DFT results

formula & space group & theory & remark & calculated gap between filled and empty bands at the mesh's k-points, which can be wider than the band gap (0 if under 0.1 eV) [eV] \\
\hline
CsF$_6$HgV & Imma & PBE+U & - & 1.10 \\
Cu$_2$MnO$_3$ & Pmmn & r²SCAN & - & 0.00 \\
B$_4$Er$_4$Ni$_{13}$ & Cmmm & PBE & 4f levels left out & 0.00 \\
Fe$_6$Ge$_2$Sn$_4$Tb & P6/mmm & PBE & 4f levels left out & 0.00 \\
MnCoZn12 & Cmmm & PBE & - & 0.00 \\
As$_7$Li$_2$Ni$_{12}$ & P$\bar{6}$ & PBE & - & 0.00 \\
Fe$_2$Mg$_2$MnO$_5$ & P1 & PBE+U & - & 2.28 \\
EuCu5InAl6 & Imm2 & PBE+U & - & 0.00 \\
MgNi$_5$O$_8$ & F$\bar{4}$3m & r²SCAN & - & 0.00 \\
Ge$_4$Mn$_3$Pr$_2$ & P2$_1$/c & PBE & 4f levels left out & 0.00 \\
Bi$_3$NiSr$_3$ & Cmce & PBE & - & 0.00 \\
Gd3Cu8Al & P63/mmc & PBE+U & - & 0.00 \\
B$_2$GeMg$_2$Ni$_5$ & P4/mbm & PBE & - & 0.00 \\
TlCrV2O8 & P21/m & r²SCAN & - & 0.93 \\
F$_6$MgNaNi & P$\bar{3}$1c & PBE+U & - & 2.11 \\
Er$_{11}$Fe$_4$P$_6$ & C2/m & PBE & 4f levels left out & 0.00 \\